Computed values

According to DFT-PBEsol, CrInScO6 [Fmm2, No. 42] has a calculated energy gap of 1.80 eV.
At the DFT (LDA) level, RhNi4 [I4/m] shows a calculated energy gap of 0.00 eV.
At the DFT (LDA) level, KNa2LaI6 [R3] shows a calculated energy gap of 3.22 eV.
According to DFT (LDA), a (10-10)-oriented surface of HfSc2Mg [R-3m, No. 166] (5.5 Å thick film) has a calculated energy gap of 0.00 eV.
According to r²SCAN+rVV10, Pb4SnSeTe4 [R-3m] has a calculated energy gap of 0.63 eV.
According to HISS, a (11-20)-oriented surface of MgO [P63mc, No. 186] (6.5 Å thick film) has a calculated energy gap of 5.34 eV. Measurements on bulk MgO (Fm-3m) find a band gap of 7.7 eV (direct, optical).
At the DFT-HSE06 level, a (1 1 0)-oriented surface of Ba2PoMnO6 [Fm-3m, No. 225] (11.6 Å thick film) (remark: not the ground state) shows a calculated energy gap of 1.62 eV.
According to DFT-PBEsol, ordered Cs1.5Rb0.5PtBi2 [Amm2, No. 38] has a calculated energy gap of 0.34 eV.
At the DFT-HSE06 level, the (101) surface of CsRu2As2 [I4/mmm] (15.5 Å film) shows a calculated energy gap of 0.00 eV.
According to DFT-HSE06, a (11-20)-oriented surface of Al3CoRu2 [P-3m1, No. 164] (10.4 Å thick film) has a calculated energy gap of 0.00 eV.
At the DFT (LDA) level, HoCu2In [Fm-3m] shows a calculated energy gap of 0.00 eV.
At the HSEsol level, a (1 0 1)-oriented surface of Cu2La2CaO6 [I4/mmm, No. 139] (11.1 Å thick film) shows a calculated energy gap of 0.00 eV.
At the mTASK level, Tl2PdBr2Cl4 [I4/mmm, No. 139] shows a calculated energy gap of 1.59 eV.
According to DFT-PBEsol, a (1 1 0)-oriented surface of CuGd3O6 [P-1, No. 2] (11.8 Å thick film) (remark: doubtful: the cells may differ in a second way, such as a distortion that only some of them made, so their differences needn't come from the stated change) has a calculated energy gap of 0.57 eV.
According to DFT-PBEsol, ZrTi2VN4 [R-3m] has a calculated energy gap of 0.00 eV.
At the DFT (LDA) level, orthorhombic ZnGeN2 shows a calculated energy gap of 2.00 eV. When it is measured, the band gap is 3.2 eV.
At the DFT-HSE06 level, a (1 0 1)-oriented surface of Ga2HgPo4 [I-42m, No. 121] (5.5 Å thick film) shows a calculated energy gap of 1.68 eV.
According to HSE12s, a slab cut parallel to the (010) plane of VCa2O4 (thickness ≈ 14 Å, indices referred to the ordered cell, Sr substituted for the outermost Ca) has a calculated energy gap of 3.28 eV.
According to HISS, VCsSe3 [C2221, No. 20] has a calculated energy gap of 0.00 eV.
According to HISS, a (1 1 0)-oriented surface of Sc6S5 [C2/m, No. 12] (5.2 Å thick film) has a calculated energy gap of 0.00 eV.
According to WC, InAg3 [P63/mmc, No. 194] has a calculated energy gap of 0.00 eV.
At the DFT (LDA) level, TlNaCl4 [I41/a, No. 88] shows a calculated energy gap of 1.79 eV.
According to MS0, Al5Ni [P-3m1, No. 164] has a calculated energy gap of 0.00 eV.
At the DFT (LDA) level, Co4MnGe6 [I-42m, No. 121] shows a calculated energy gap of 0.00 eV.